Simulation summary

beta-arsenic telluride [R-3m, #166], freestanding sheet, 2-layer slab
functional: DFT-LDA
hole effective mass mh* harmonically averaged over directions: 0.161 m_e

Rb₈SeSTe₂ [P2/m, #10]
functional: HLE17
remark: doubtful
hole effective mass mh* harmonically averaged over directions: 3.864 m_e

Cd₂Pb₄S₃Se₃ [C2/m, #12]
functional: r²SCAN+rVV10+SOC
hole effective mass mh* harmonically averaged over directions: 0.238 m_e

ScAgSnS₄ (scandium silver tin sulfide) [Imma, #74]
functional: SOGGA11
hole effective mass mh* harmonically averaged over directions: 0.585 m_e

Ga₅InSe₅S [Cm, #8]
functional: r²SCAN+D3(BJ)
hole effective mass mh* harmonically averaged over directions: 0.323 m_e

AgCdHgBSe4 [I-4]
functional: r2SCAN meta-GGA
hole effective mass mh* harmonically averaged over directions: 0.141 m_e
G_Hill: 18.91 GPa
E_VRH: 51.44 GPa
c11: 79.53 GPa
c12: 51.58 GPa
c13: 52.91 GPa

Ca₂WO₅ (calcium tungsten oxide) [C2, #5]
functional: r2SCAN meta-GGA
remark: doubtful
hole effective mass mh* harmonically averaged over directions: 2.442 m_e

zinc silicon phosphide [Fdd2, #43]
functional: GGA-PBEsol
hole effective mass mh* harmonically averaged over directions: 0.269 m_e
experimental value: ZnSiP2 (I-42d): hole mass 0.4 m_e

Hg₂MgSe₂S [P1, #1]
functional: DFT-LDA
remark: doubtful: the gap is so narrow that the bands may be inverted
hole effective mass mh* harmonically averaged over directions: 0.096 m_e

Cs2KInBr4 [I4/mmm]
functional: r²SCAN-L
hole effective mass mh* harmonically averaged over directions: 0.667 m_e

RbVCl6 [C2/m]
functional: GGA-PBEsol
remark: doubtful
hole effective mass mh* harmonically averaged over directions: 1.474 m_e

stannous chloride [C2/m, #12], freestanding sheet, 2-layer slab
functional: r²SCAN+rVV10
hole effective mass mh* harmonically averaged over directions: 1.716 m_e